Calculated properties

Calculations on a neutral Te vacancy in chalcopyrite CuGaTe$_{2}$ in I$\bar{4}$2d (Te-rich chemical potentials) with r2SCAN+rVV10 yield an E$_{f}$ of 2.78 eV.

Calculations on Zr$_{8}$Ge$_{7}$MoO$_{32}$ in I$\bar{4}$ with DFT-HSE06 yield a mass per unit volume of 6.10 g/cm³ and a formation energy with respect to competing phases of 18 meV per atom.

With HSE06, as a correction to r2SCAN+rVV10, we obtain for a (0 1 0) slab of Cu$_{2}$SiTe$_{3}$ in Cc (remark: a learned potential puts a cut that couldn't be used 0.06 J/m² lower) an IP (HSE06) of 4.92 eV and an electron affinity χ calculated with HSE06 of 4.04 eV.

Calculations on tetragonal Zn$_{3}$P$_{2}$ with DFT-r2SCAN yield a formation energy from the elements of -0.27 eV per atom. In experiments on it, the formation enthalpy is -159 kJ/mol, or -0.3296 eV/atom (298 K, relative to white phosphorus).